Computed values

formula  symmetry  theory  result
Be3Te4Zn(230)  #31  DFT-r2SCAN  surface energy 0.35 J/m2
O4ScY  #8  Boltzmann equation in r2SCAN  share of the lattice thermal conductivity that is tunnelling between modes at 300 K by the Boltzmann equation in r2SCAN 1.82 %; ratio of the best direction's lattice thermal conductivity to the worst's at 300 K by the Boltzmann equation in r2SCAN 1.24; lattice thermal conductivity in its worst direction at 300 K by the Boltzmann equation in r2SCAN 11.11 W/(m K); mean width of the phonons, as a share of their frequency, at 300 K by the Boltzmann equation in r2SCAN 1.57 %; mean lattice thermal conductivity in r2SCAN at 300 K 12.3 W/(m K)